{"compound": "a-SiO2 surface with OH coverage of 4.1 nm⁻²", "system": "etch step (*O)3Si(OH) + H2O(g) + NH3(g) → (*O)2Si(OH)2 + *OH + NH3(g) (H2O breaking the Si-O back bond, with NH3 as the proton's relay), at the Si atom initially coordinated to four O atoms at 1.59, 1.62, 1.64 and 1.65 Å, breaking the 1.62 Å bond, 1.45 nm² supercell", "method": "r2SCAN+rVV10", "remark": "this method missed its lab check on barriers; a better way to the gas may need less; one patch of a glass that a learned potential made; one site of one small amorphous model; the saddle covers only part of the step; the surface is metastable, as it has a lower form", "overall barrier (largest rise from any state to a later one, desorption included) [eV]": 1.69}
{"compound": "uncovered amorphous HfO2 surface", "system": "etch step *Hf + *OH + HBr(g) → *Hf-Br + H2O(g) (HBr turning OH into H2O; once the site has reacted with 1 HBr), 1.19 nm² supercell", "method": "r2SCAN+rVV10", "remark": "not checked against measurements; a better way to the gas may need less; one patch of a glass that a learned potential made; the barrier may be largely the molecule's release from another site", "overall barrier (largest rise from any state to a later one, desorption included) [eV]": 1.59}
{"compound": "outward diffusion of H at the Si-terminated NiSi2(111) surface", "system": "the most weakly bound atom of an adsorbed layer of 9.8 H atoms/nm² (5 per cell), with the others left on the surface, from its most stable site 2.58 to 5.16 Å deep to that up to 2.58 Å deep", "method": "BEEF-vdW on rescaled rev-vdW-DF2 geometries", "remark": "not checked against measurements", "overall barrier (without zero-point energy) [eV]": 0.01}
{"compound": "silicon (100)-(2×1) with a single chlorine on each dimer atom", "system": "etch step (*Si)2(*SiCl)Si• + Br2(g) → (*Si)2(*SiCl)SiBr + Br(g) (the dangling bond taking Br from Br2), 1.18 nm² supercell", "method": "rev-vdW-DF2//r2SCAN+rVV10", "remark": "r2SCAN+rVV10 missed its lab check on barriers; no saddle was found; semilocal DFT tends to lower or remove radicals' barriers", "overall barrier (largest rise from any state to a later one, desorption included) [eV]": 0.42}